Crystal	Space group	Functional	Paramagnetic Curie temperature θp from linear-response theory [K]	Magnon velocity vm calculated by the linear-response method [km s⁻¹]	T_N^MFA (linear response) [K]
Al2Cu3Nd4Ca4O16	I4/mmm, tetragonal	r²SCAN linear response	-295	186.7	472